DFT results

Compound  Case  experiment  Functional  Calculated smallest direct gap [eV]
zinc blende copper(I) bromide  -  band gap = 3.08 eV (γ, cubic, direct, at low temperature)  B3LYP  2.551
PdSeO3  sheet, +3% biaxial strain in its plane  -  PBEsol  1.458